| compound | symmetry | case | functional | remark | result |
|---|---|---|---|---|---|
| SnGe2 | P-3m1 | - | r2SCAN meta-GGA | - | frequency of the lowest Γ-point optical mode (negative values denote imaginary frequencies) 43.43 cm^-1 |
| Ni2Ta4S7O5 | Amm2 | - | HSE12 | doubtful | cell volume per atom 19.4 Å3/atom |
| SrPbF4 | R-3m | - | HSE06 hybrid DFT | - | calculated Eg (direct) 6.356 eV |
| YCoNiB2 | I-4m2 | - | WC | - | calculated band gap 0.00 eV |
| NbMoSi2 | Imm2 | - | DFT (PBEsol) | - | bulk elastic modulus 186 GPa |
| K2NbF4 | I4/mmm | - | r2SCAN meta-GGA | without LO-TO splitting | maximum zone-center phonon frequency (no LO-TO splitting) 524 cm^-1 |
| ordered Sn0.5Si0.5O2 | Pnc2 | - | DFT-LDA | - | ΔEf -2.49 eV/atom |
| Fe2CrCSn | P4/mmm | uniaxial strain ∥ [001]: +3%, transverse dimensions constant | PET-OMat-S (machine-learned potential) | - | frequency of the lowest Γ-point optical mode (negative values denote imaginary frequencies) 92.73 cm^-1 |